Simulation summary

monoclinic PdHF6 (space group C2/m) | r2SCAN (remark: doubtful: the average over energy may be far from the value at the Fermi level itself, and can even change the other way) | density of electronic states g(E) within roughly 0.2 eV on either side of the Fermi level 0.673 states/eV per atom
rhombohedral RhBO3 (space group R-3c) | r2SCAN | minimum optical phonon frequency ω_min at the Γ point (imaginary modes negative) 269.6 cm^-1